We ran SCAN on ZrTa$_5$ in Cmmm, orthorhombic and found that its electronic density of states near the Fermi level (within about 0.2 eV) is 1.456 states/eV per atom.
We ran AM05 on YAgOS in R$\bar{3}$m, rhombohedral and found that its hole conductivity effective mass (directional harmonic mean) is 1.352 m₀.
We ran DFT-PBEsol on Ti2PtN in R-3m and found that its C13 is 153.2 GPa, its C33 is 448.4 GPa, its C44 is 90.42 GPa, its ħω_p (directional average) is 4.218 eV, its ω$_p$ (basal plane) is 4.916 eV and its direction-averaged resistivity scaling figure of merit (ρ$_{0λ}$) is 11.99 10⁻¹⁶ Ω m².
When Zr$_4$P$_2$Se$_3$S in Pm, monoclinic (uniaxial strain ∥ [100]: -1.5%) is calculated with DFT-r2SCAN (remark: doubtful), the electronic density of states near the Fermi level (within about 0.2 eV) is 0.331 states/eV per atom.